rhombohedral Na2Mn3Br8 (space group R-3m) | r2SCAN+U+rVV10 | quadrupole coupling size (Mn) 5.47 MHz | highest NQR line (Mn) 1.62 MHz
Pd8GaSb2 (space group C2/m) | r2SCAN | quadrupole coupling size (Sb) 70.2 MHz | highest NQR line (Sb) 20.7 MHz
tetragonal TaVMo6 (space group P4/mmm) | r2SCAN | quadrupole coupling size (V) 0.185 MHz | highest NQR line (V) 0.040 MHz
MgNi2RhB (space group P4/mmm) | r2SCAN | quadrupole coupling size (Ni) 10.1 MHz | highest NQR line (Ni) 5.27 MHz | field gradient Vzz (Rh) -4.40 ×10²¹ V/m² | field gradient's asymmetry (Rh) 0.00 | field gradient Vzz (B) -0.09 ×10²¹ V/m² | field gradient's asymmetry (B) 0.00
Ba4CaF10 (space group I4/m) | r2SCAN | quadrupole coupling size (Ca) 0.043 MHz | highest NQR line (Ca) 0.009 MHz
orthorhombic ScMg2Al (space group Pmmm) | r2SCAN | quadrupole coupling size (Al) 6.14 MHz | highest NQR line (Al) 1.73 MHz
orthorhombic Sr2Cu2O5 (space group Pbam) | r2SCAN | quadrupole coupling size (Cu) 47.6 MHz | highest NQR line (Cu) 23.9 MHz
trigonal KTl3Mo2O8 (space group P-3m1) | r2SCAN | quadrupole coupling size (Mo) 0.758 MHz | highest NQR line (Mo) 0.227 MHz
triclinic NiSnOS (space group P-1) | r2SCAN | quadrupole coupling size (S) 8.78 MHz | highest NQR line (S) 4.59 MHz
monoclinic NaBaB5O9 (space group P21/c) | r2SCAN | quadrupole coupling size (Ba) 67.9 MHz | highest NQR line (Ba) 37.8 MHz
orthorhombic Ba2Pd6BiP (space group Pmmn) | r2SCAN | quadrupole coupling size (Bi) 165 MHz | highest NQR line (Bi) 25.8 MHz | field gradient Vzz (P) 1.65 ×10²¹ V/m² | field gradient's asymmetry (P) 0.29
hexagonal TiCo6Sn6 (space group P6/mmm) | r2SCAN | quadrupole coupling size (Co) 57.4 MHz | highest NQR line (Co) 11.9 MHz